DFT results

Task: estimate the HISS result for Ta-site Ca in C15 Laves phase TaV2 (1 in 8).
Answer: density of states within about 0.4 eV of the Fermi energy 0.710 states/eV per atom

Task: estimate the GGA-PBEsol result for a neutral interstitial C atom in PtCu8 [I4/mmm] (27-atom cell, Cu-rich).
Answer: formation enthalpy 2.72 eV

Q: What does GGA-PBEsol give for NdP5(001) surface [P2_1/m] (5.2 Å film) (remark: doubtful: the result may owe much to the strain of another method's geometry)?
A: The density of states within about 0.2 eV of the Fermi energy is 0.563 states/eV per atom.

Task: estimate the GGA-PBEsol result for Rb2HgGeSe4 [I-4].
Answer: harmonic mean of the directional hole effective masses 0.622 m_0